Q: What does PET-OMat-S+D3(BJ) (machine-learned potential) give for a neutral Sc interstitial in ScSb3Se4Te2 (Cm) (30-atom cell, from the pure elements)?
A: The formation energy is -1.48 eV.

Task: estimate the LDA result for neutral interstitial fluorine in GaGe2SbTe5 (P3m1) (36-atom cell, from the pure elements) (remark: doubtful: it includes the strain energy of another functional's geometry).
Answer: formation energy -3.10 eV

Q: What does PBE+D3(BJ) give for a neutral Sb-on-Ga antisite (site 1 of 2) in Ga2Al3Sb5 (R3m) (30-atom cell, from the pure elements) (remark: doubtful: it includes the strain energy of another functional's geometry)?
A: The formation energy is 1.62 eV.

Q: What does PET-OMat-S (machine-learned potential) give for neutral interstitial carbon in Ge2SiC (P3m1) (36-atom cell, from the pure elements)?
A: The formation energy is 2.29 eV.

Task: estimate the LDA result for a neutral Si vacancy (4-fold site) in Si2CGe (P3m1) (36-atom cell, from the pure elements) (remark: doubtful: it includes the strain energy of another functional's geometry).
Answer: formation energy -0.46 eV

Task: estimate the PBEsol result for a neutral Mo-on-Ag antisite in Mo3Ag (P2/m) (24-atom cell, Mo-rich).
Answer: formation energy 0.49 eV

Task: estimate the r2SCAN+rVV10 result for a neutral vacant cadmium site in CdMgSSe (P3m1) (36-atom cell, from the pure elements) (remark: doubtful: it includes the strain energy of another functional's geometry).
Answer: formation energy 3.96 eV

Task: estimate the MACE-MPA-0 (machine-learned potential) result for a neutral Ge vacancy in GeBiSbS4 (R3m) (28-atom cell, from the pure elements) (remark: doubtful: it includes the strain energy of another functional's geometry).
Answer: formation energy 0.50 eV